DFT results

r2SCAN meta-GGA gives MnFe2Ge3 (space group Cmmm, orthorhombic) a shear modulus of 72 GPa and a Young modulus of 176 GPa.
HSE06 hybrid DFT gives pyrochlore Y2Ti2O7 (space group Fd-3m) a calculated VBM–CBM gap of 4.50 eV.
r2SCAN meta-GGA gives the (010) surface of Hf2NbSn (space group Cmcm) a work function Φ of 4.43 eV.
HSE06 hybrid DFT gives RbScTe2 (space group R-3m, rhombohedral) a calculated VBM–CBM gap of 1.64 eV.
Boltzmann equation in r2SCAN+U predicts that NiGeTeO6 (space group P4_2nm, tetragonal) (temperature: 300) (remark: without scattering by spins) has a r2SCAN+U direction-averaged lattice thermal conductivity κ_L at 300 K of 26.2 W m⁻¹ K⁻¹, a lattice thermal conductivity along the least conductive direction at 300 K (BTE, r2SCAN+U) of 24.72 W m⁻¹ K⁻¹ and a ratio of maximum to minimum directional lattice thermal conductivity at 300 K from the Boltzmann transport equation with r2SCAN+U of 1.18.
r2SCAN meta-GGA predicts that Ti2CO (space group I4_1/amd, tetragonal) has a density of 5.13 g/cm3, an energy relative to competing phases of 26 meV atom⁻¹ and a D(E_F) of 0.38 per eV per atom.
r2SCAN meta-GGA predicts that the (121) facet of La3Mg4Si4 (space group Immm, orthorhombic) has a surface energy γ of 0.72 J m⁻².
Boltzmann equation in r2SCAN+rVV10 gives CdInSbS (space group R3m, rhombohedral) a relative coherence contribution to the lattice thermal conductivity at 300 K (BTE, r2SCAN) of 0.89 % and an average phonon broadening relative to mode frequency at 300 K from the BTE with the r2SCAN functional of 1.71 %.